Calculated properties

(001) Sr2BiInO6 surface (P2_1/c), against: water by band alignment in G0W0 (on r2SCAN's bands) (remark: from the mean of two faces 1.6 eV apart; about 1.5 eV less on a face of like energy) => G0W0 driving force for photocatalytic hydrogen evolution at pH 7 0.09 eV, lower of the G0W0 driving forces for HER and OER on the most stable facet at pH 7 0.09 eV
(100) LiGeSe2 surface (P2_1/c), against: water by band alignment in G0W0 (on r2SCAN's bands) (remark: about 1.4 eV less on a face of like energy) => G0W0 driving force for photocatalytic hydrogen evolution at pH 7 0.53 eV, lower of the G0W0 driving forces for HER and OER on the most stable facet at pH 7 0.53 eV
Ba2Ge5N8 (Pmn21), (010) surface, against: water by band alignment in G0W0 (on r2SCAN's bands) (remark: about 1.1 eV less on a face of like energy) => G0W0 driving force for photocatalytic hydrogen evolution at pH 7 2.72 eV
(110) Cs2HfI4Br2 surface (Imm2) by band alignment in G0W0 (on r2SCAN's bands) (remark: about 0.4 eV less on a face of like energy) => G0W0 driving force for photocatalytic hydrogen evolution at pH 7 1.23 eV, lower of the G0W0 driving forces for HER and OER on the most stable facet at pH 7 1.23 eV